Compound & Symmetry & Method & Calculated band gap [eV] \\
\hline
ordered HgSe$_{0.75}$S$_{0.25}$ & Pmn2$_{1}$ & HSE06 & 0.0 \\
Ga$_{2}$GeTe & I$\bar{4}$2d & HSE06 & 1.1 \\